First-principles data

Within PBEsol, Nd-doped polar orthorhombic ZrO2 (Pca2₁) with Nd on 6.25% of cation sites and charge-compensating vacancies on 1.56% of O sites ((111) film, +2% biaxial strain, Zr30Nd2O63 SQS cell, single domain, axis 1 = long axis, axis 3 ∥ P (fluorite reference)) (remark: not checked against measurements) is found to have an elastic constant C44 of 69 GPa, an elastic constant C55 of 50 GPa and an elastic constant C66 of 81 GPa.
polar o-ZrO2 co-doped with cation-site Sc (3.12%) and anion-site H (1.56%) (σ = 0, Zr31ScO63H SQS (one configuration), monodomain, direction 1 = longest axis, direction 3 = +P defined from the fluorite structure) was studied in HSE06 (remark: not checked against measurements), where its elastic constant C44 equals 87 GPa, its elastic constant C55 equals 82 GPa and its elastic constant C66 equals 119 GPa.
N-doped Pca2₁ HfO2 with N substituting on 3.12% of the anion sublattice and compensating O vacancies on 1.56% of O sites (Hf32O61N2 supercell, -2% biaxial strain in the (001) film plane, monodomain, long axis in direction 1 and fluorite-referenced polarization in direction 3) was studied in PBEsol (remark: not checked against measurements), where its elastic constant C44 equals 88 GPa, its elastic constant C55 equals 98 GPa and its elastic constant C66 equals 139 GPa.
Within r2SCAN, polar orthorhombic (Pca21) HfO2 with S on 6.25% of the anion sites (stress-free, Hf32O60S4 cell, single domain, axis 1 the long one and 3 along the polarization as counted from fluorite) (remark: not checked against measurements) is found to have an elastic constant C44 of 60 GPa, an elastic constant C55 of 89 GPa and an elastic constant C66 of 125 GPa.
Within PBEsol, polar o-ZrO2 co-doped with cation-site Y (6.25%) and anion-site H (3.12%) (σ = 0, Zr30Y2O62H2 SQS (one configuration), monodomain, direction 1 = longest axis, direction 3 = +P defined from the fluorite structure) (remark: not checked against measurements) is found to have an elastic constant C44 of 79 GPa, an elastic constant C55 of 78 GPa and an elastic constant C66 of 112 GPa.
Within r2SCAN, cation-codoped polar orthorhombic ZrO2 containing Sr (6.25% of cation sites) and W (6.25% of cation sites) (σ = 0, Zr28Sr2W2O64 SQS (one configuration), monodomain, direction 1 = longest axis, direction 3 = +P defined from the fluorite structure) (remark: not checked against measurements) is found to have an elastic constant C44 of 74 GPa, an elastic constant C55 of 56 GPa and an elastic constant C66 of 100 GPa.
Gd-doped polar orthorhombic Hf0.25Zr0.75O2 (Pca2₁) with Gd on 6.25% of cation sites and charge-compensating vacancies on 1.56% of O sites (σ = 0, Zr23Hf7Gd2O63 SQS (one configuration), monodomain, direction 1 = longest axis, direction 3 = +P defined from the fluorite structure) was studied in r2SCAN (remark: not checked against measurements), where its elastic constant C44 equals 82 GPa, its elastic constant C55 equals 74 GPa and its elastic constant C66 equals 109 GPa.
cation-codoped polar orthorhombic HfO2 containing Mg (3.12% of cation sites) and W (3.12% of cation sites) (σ = 0, Hf30MgWO64 SQS (one configuration), monodomain, direction 1 = longest axis, direction 3 = +P defined from the fluorite structure) was studied in LDA (remark: not checked against measurements), where its elastic constant C44 equals 92 GPa, its elastic constant C55 equals 97 GPa and its elastic constant C66 equals 137 GPa.
polar orthorhombic (Pca21) HfO2 with Y on 3.12% of the cation sites and F on 1.56% of the anion sites (stress-free, one quasi-random Hf31YO63F cell, single domain, axis 1 the long one and 3 along the polarization as counted from fluorite) was studied in LDA (remark: not checked against measurements), where its elastic constant C44 equals 95 GPa, its elastic constant C55 equals 99 GPa and its elastic constant C66 equals 140 GPa.
cation-codoped polar orthorhombic Hf0.5Zr0.5O2 containing Sr (3.12% of cation sites) and W (3.12% of cation sites) (σ = 0, Hf15Zr15SrWO64 SQS (one configuration), monodomain, direction 1 = longest axis, direction 3 = +P defined from the fluorite structure) was studied in r2SCAN+rVV10 (remark: not checked against measurements), where its elastic constant C44 equals 89 GPa, its elastic constant C55 equals 86 GPa and its elastic constant C66 equals 125 GPa.
cation-codoped polar orthorhombic ZrO2 containing Mg (6.25% of cation sites) and Mo (6.25% of cation sites) (σ = 0, Zr28Mg2Mo2O64 SQS (one configuration), monodomain, direction 1 = longest axis, direction 3 = +P defined from the fluorite structure) was studied in PBEsol (remark: not checked against measurements), where its elastic constant C44 equals 74 GPa, its elastic constant C55 equals 71 GPa and its elastic constant C66 equals 104 GPa.
Si-doped polar orthorhombic Hf0.25Zr0.75O2 (Pca2₁) with Si on 6.25% of cation sites (σ = 0, Zr23Hf7Si2O64 SQS (one configuration), monodomain, direction 1 = longest axis, direction 3 = +P defined from the fluorite structure) was studied in r2SCAN+rVV10 (remark: not checked against measurements; a more distorted form of the stress-free polar phase is lower), where its elastic constant C44 equals 79 GPa, its elastic constant C55 equals 46 GPa and its elastic constant C66 equals 95 GPa.